Crystal	Space group	System	Functional	E_form [eV]
Al2SeS	-	neutral Se vacancy in a sheet, 36-atom cell, from the pure elements	DFT-PBEsol	2.68
Sb4Se3Te3	#1	neutral Te-on-Sb antisite defect (site 2 of 4), 30-atom cell, from the pure elements	PBE+D3(BJ)	0.99
Ni17Th2	#194	neutral Th vacancy (20-fold site), 38-atom cell, Th-rich	DFT-PBEsol	6.28
NbTaO5	#25	neutral Nb-on-Ta antisite defect (5-fold site), 28-atom cell, from the pure elements	PET-OMAD-S (machine-learned potential)	0.63